Calculated properties

crystal; symmetry; case; functional; volume per atom [Å3/atom]
GaHfN; Cmcm, orthorhombic; -; r2SCAN; 16
Cs2FeVS4; F222, orthorhombic; -; r²SCAN+rVV10; 31
Hg2CdTe2S; Cmc21, orthorhombic; -; r²SCAN+rVV10; 31
Zn2HfGeO6; R3, rhombohedral; -; r2SCAN; 11
FePtSi2; P21/c, monoclinic; -; r2SCAN; 13
LiNiMnRuO6; R3, rhombohedral; -; r²SCAN+U; 10
AuSbTe3; P63/mmc; -; r²SCAN+rVV10; 31
Co6Ir; R-3, rhombohedral; -; r2SCAN; 12
SrIn2Bi; P4/mmm; -; r2SCAN; 30
AuSbO2; Cmcm, orthorhombic; -; r²SCAN+rVV10; 15
RhOF; Pmn21, orthorhombic; -; r²SCAN+U; 11
MnFeSe2I; C2/m; -; r²SCAN+rVV10; 25
FeRhSb; F-43m; -; r2SCAN; 18
Ti2SnO5; I4mm, tetragonal; -; r²SCAN+rVV10; 12
Th2CoC2; I4/mmm; -; r²SCAN+rVV10; 17
NbB6; R-3m, rhombohedral; -; r2SCAN; 8
BaAlO2(O2); P1, triclinic; -; r2SCAN; 15
Li2CoCrO4; R-3m, rhombohedral; -; r²SCAN+U; 8
ZrGe; Cmcm; no spin; r2SCAN; 19
Ag3Ga2P3; P-4m2, tetragonal; -; r²SCAN+rVV10; 18
BaCr2SnS5; P21/c, monoclinic; -; r2SCAN; 25
LiHgO; I4/mmm, tetragonal; -; r2SCAN; 17
GaV2O4; P2/c, monoclinic; -; r²SCAN+U; 11
V3W2C3; I4/mmm, tetragonal; -; PBEsol; 11